Calculations on the etch step (*N)2SiF2 + HF(g) + iPrOH(g) → (*N)SiF3 + *NH + CH3(CH(CH3)(OH))(g) (HF breaking the Si-N back bond, with iPrOH as the proton's relay; once the site has reacted with 1 HF; the site also has a dative bond to *NH2) on β-Si3N4(0001) with 6.0 × 10¹⁴ NH2/cm² and 6.0 × 10¹⁴ NH/cm² (1.50 nm² surface cell) with r2SCAN+rVV10 (remark: this method missed its lab check on barriers; a lower path may exist) yield a transition state energy ETS referenced to the free reactants of -0.32 eV and a reverse activation barrier with respect to the adsorbed final state of 0.99 eV. Calculations on antipolar Pbca-ZrO2 with 3.12% of the host cations replaced by lutetium and 3.12% by tantalum (σ = 0, single SQS configuration, Zr30LuTaO64) with r2SCAN+rVV10 (remark: not checked against measurements) yield a smallest pseudocubic lattice constant of 5.032 Å, an intermediate pseudocubic lattice constant of 5.084 Å and a long-axis lattice parameter of the pseudocubic cell of 5.259 Å. Calculations on the gas-phase dissociation SiMe3(nBu) → SiMe2(nBu) + CH3 with B2GP-PLYP-D3(BJ)//ωB97X-D3(BJ) (remark: not checked against measurements) yield a BDE at 0 K of 3.87 eV. Calculations on the reaction Si-O + H2O → Si-OH + H-O of one molecule with one Si-O bond in densified amorphous SiO2 (at one 1.65 Å bond picked for a low transition state, with the attacked Si bonded to 4 O, and the leaving O to 2 Si at an angle of 123° to the bond) with r2SCAN+rVV10 (remark: the glass is a bond-switching model) yield a calculated electronic gap of the cell at k = 0 before the gas molecule enters of 6.28 eV, a calculated cell bandgap at the Γ point with the molecule adjacent, prior to reaction of 5.66 eV, a calculated Γ-point band gap of the cell at the transition state of 5.97 eV and a calculated Γ-point band gap of the product supercell of 6.12 eV. Calculations on slip by 1/6[11-2] on (111) in Si (space group Fd-3m) (in the glide set, with 10×10²⁰ free electrons per cm³) with HSE06 on r2SCAN geometries (remark: not checked against measurements) yield a γ_usf with in-plane atomic positions held fixed and relaxation along the plane normal of 2006 mJ/m² and a generalised stacking fault energy at complete slip, with relaxation restricted to the normal direction of 63.1 mJ/m². Calculations on an O atom (neighbours Zn at 1.91 Å (which has 4 O), Zn at 1.93 Å (5 O), In at 2.10 Å (5 O); 3.64 Å from the defect) at an O vacancy holding one H (charge +1; as H on metal; the missing O was bonded to 2 In, 1 Ga and 1 Zn; nearest metals In at 2.1 Å, Zn at 2.2 Å, Ga at 2.2 Å, In at 2.8 Å and Ga at 3.3 Å) in amorphous InGaZnO4 quenched at 3 K/ps with r²SCAN (remark: not checked against measurements; a learned potential made the glass; includes a lasting rearrangement of the glass; without the cell's charged background, about 0.2 eV higher per unit of positive charge; with the core hole its sign may differ) yield an initial-state O 1s core-level binding energy shift relative to the O average in the defect-free film of -0.97 eV and an initial-state O 1s core-level shift (CLS) from the same atom's binding energy in the pristine structure of -0.77 eV. With r2SCAN + spin-orbit coupling + Boltzmann transport with a constant mean free path, we obtain for Cr3Si-type PtMo3 (r2SCAN lattice parameters and atomic positions) (remark: the same calculation in r2SCAN missed its lab check; the lattice has imaginary phonons at 295 K in one or more functionals) a 295 K Hall concentration (unsigned, from the mean Hall coefficient) of 20.3 ×10²² cm⁻³ and a Hall mobility at 295 K divided by the mean free path in nm of 0.302 cm² V⁻¹ s⁻¹. Calculations on an In atom (bonded to 6 O at 2.07 to 2.33 Å) in amorphous indium gallium zinc oxide with an atomic ratio of In:Ga:Zn = 1:1:2 (quenched structure 1, no defects) with LAK on r2SCAN geometries (remark: such values missed their lab check, which had only other elements; a learned potential made the glass) yield a ¹¹⁵In C_Q of 193 MHz. Calculations on an adlayer of Cp on Mo(321) (surface cell area 1.11 nm²) with RPBE//rev-vdW-DF2 (remark: not checked against measurements; a forced packing, past saturation) yield an adsorbate formation energy averaged over the layer, 4.5 nm⁻², with chemical potentials set by CH4(g) and H2(g) of 6.45 eV and an adsorbate formation energy averaged over the layer, 5.4 nm⁻², with chemical potentials set by CH4(g) and H2(g) of 7.02 eV. Calculations on the reaction 1/2 H2(g) → H(surface) on 4H-SiC(0001), with one H on each top Si atom, after adsorbing 6.1 H per nm² (0.98 nm² surface cell) with r2SCAN+rVV10 (remark: this method missed its lab check on metals; a rebuilt layer, which a real surface needn't reach; on the hexagonally stacked one of this polytype's two terraces) yield a mean ΔE_rxn from zero up to this coverage of 0.20 eV and an average reaction energy from 4.1 per nm² to this coverage of -0.34 eV. With optB88-vdW//rev-vdW-DF2, we obtain for CH2F2* dissociation to CHF2* + H* at the (111) surface of rhodium (remark: not checked against measurements) a ΔE_rxn (species adsorbed separately) of -0.17 eV. Calculations on Si-rich a-SiN:H (13% H) containing one added In atom (charge q = +1, average of all cells) with HSE06 on r2SCAN geometries (remark: not checked against measurements; the glass is a bond-switching model; an electronic state is unsure; a lower path may be missing) yield a migration barrier over 10 Å from the lowest-energy site of 3.33 eV. Calculations on the bond scission of adsorbed CH3OH that gives CH3* and OH* on the Al-terminated (100) surface of RuAl with optB88-vdW//rev-vdW-DF2 (remark: the same calculation in rev-vdW-DF2 missed its lab check; a structure isn't fully relaxed) yield a reaction barrier measured from the adsorbed reactant of 0.80 eV and a saddle-point energy with respect to the gaseous reactant of 0.00 eV. With r2SCAN with HSE06 band edges + a polaron self-interaction correction, we obtain for B replacing Sn in cassiterite (tin dioxide) (optimal growth conditions for doping, B at -4.7 eV and Sn at -3.41 eV on a chemical-potential scale where the pure elements are 0) (remark: not checked against measurements) a formation energy E_f of the defect with charge 0 for a Fermi level at the top of the valence band of 4.47 eV and a defect formation energy at mid-gap of 4.47 eV. With HSE06 ΔSCF on r2SCAN geometries, we obtain for interstitial H in ZrSiO4 (space group I41/amd) (charge -1, atom: Si with 1 H at 1.61 Å and 4 O at 1.66 to 1.71 Å, 1.6 Å from the defect) (remark: such values missed their lab check; the frozen core may make Si's shifts 10 to 20% too large) a Si 2p core-level shift (CLS) referenced to the ideal bulk crystal of -0.60 eV. With r2SCAN ΔSCF, we obtain for the H–vacancy complex (H_i–V_Hf) in monoclinic hafnium oxide (charge -1, atom: O with 1 H at 0.97 Å and 2 Hf at 2.07 to 2.14 Å, 1.0 Å from the defect) (remark: such values missed their lab check) an O 1s binding energy shift with respect to the corresponding site in the pristine bulk of 1.28 eV, a ΔEB(O 1s) relative to the perfect-crystal O site average of 1.04 eV, an initial-state component of the oxygen 1s XPS chemical shift, referenced to the same crystallographic site in the defect-free host of 0.56 eV and a final-state relaxation contribution to the O 1s BE shift from the perfect-lattice value at the same site of 0.72 eV. Calculations on a parallel bilayer of SnS2 on GaS with its upper layer shifted 7/12 of the cell's long diagonal from AbbA AbC stacking (sites lettered from the bottom, anions in capitals, strained to a common lattice, AbbA BcA is at 1/3) with r2SCAN+rVV10 (remark: not checked against measurements) yield a total energy with respect to AbbA BcA stacking of 10.71 meV per unit cell, an interlayer distance between facing atomic planes of 3.214 Å and an electrostatic potential of the top vacuum region relative to the bottom one of -3.6 mV. With CCSD(T)//PBE0-D3(BJ), we obtain for the gas-phase reaction Ga(OEt)3 + NH3 → Ga(NH2)(OEt)2 + EtOH (remark: not checked against measurements) a heat of reaction at 298 K (ΔH, negative if exothermic) of 19.4 kJ/mol. Calculations on a neutral Mn atom interacting with a neutral Co atom in vacuum (energies in the center-of-mass system, collision at zero impact parameter, lowest state found) with scalar-relativistic MP2 (remark: not checked against measurements) yield a r_min(E = 100 eV) of 0.899 Å, a r_min(E = 300 eV) of 0.703 Å, a r_min(E = 1000 eV) of 0.515 Å and a r_min(E = 3000 eV) of 0.3599 Å. Calculations on a neutral V atom interacting with a neutral Zn atom in vacuum (for the lowest-energy unrestricted determinant found) with scalar-relativistic r2SCAN yield a net number of unpaired electrons at 1.2 Å of 5, a net number of unpaired electrons at 1.3 Å of 5, a net number of unpaired electrons at 1.4 Å of 5, a net number of unpaired electrons at 1.5 Å of 5, a net number of unpaired electrons at 1.6 Å of 5 and a net number of unpaired electrons at 1.8 Å of 5. With r2SCAN + transition-state theory with r2SCAN vibrations, we obtain for AuAl (space group P21/m) (0.2 at.% excess Al, cell with β = 92°) (remark: this method missed its lab check on diffusion in compounds; a lower path may exist) an activation energy for net-transport (non-tracer) diffusion of whole formula units along the b axis at 300 °C of 1.12 eV, a common logarithm of the b-axis net-transport diffusivity (not the tracer value) of whole formula units in cm²/s at 100 °C of -20.5, a common logarithm of the b-axis net-transport diffusivity (not the tracer value) of whole formula units in cm²/s at 300 °C of -15.0, a common logarithm of the b-axis net-transport diffusivity (not the tracer value) of whole formula units in cm²/s at 400 °C of -13.4, a pre-exponential factor of the net-transport (non-tracer) diffusion coefficient of whole formula units along the b axis of 7e-06 cm²/s and a pressure-derived activation volume Va of the formula-unit mass-transport diffusivity (non-tracer), along [010] of 0.66 atomic volumes. With RPBE//rev-vdW-DF2, we obtain for the Al(CH3)/Ru(10-11) adsorption system (remark: the same calculation in rev-vdW-DF2 missed its lab check) a formation energy E_f with respect to solid aluminum and gaseous CH4 and H2 of -1.08 eV. With harmonic transition-state theory on optB88-vdW//rev-vdW-DF2, we obtain for the reaction CH3C* → CH2C* + H* on Si-terminated PtSi(011) (axes b < a < c) (remark: the same calculation in rev-vdW-DF2 missed its lab check on barriers; the surface itself rearranges) a log10 of the forward rate constant in s⁻¹ at 200 °C of 3.6, a log10 of the forward rate constant in s⁻¹ at 300 °C of 5.2, a log10 of the forward rate constant in s⁻¹ at 400 °C of 6.3 and a log10 kb (s⁻¹ per site, unit coverages) at 300 °C of 3.6. Calculations on Ca-doped m-ZrO2 (P21/c), 9.38 cat% Ca, with 4.69% compensating O vacancies (σ = 0, single SQS configuration, Zr29Ca3O61) with LDA (remark: not checked against measurements) yield a smallest pseudocubic lattice constant of 5.130 Å, an intermediate pseudocubic lattice constant of 5.156 Å and a long-axis lattice parameter of the pseudocubic cell of 5.273 Å.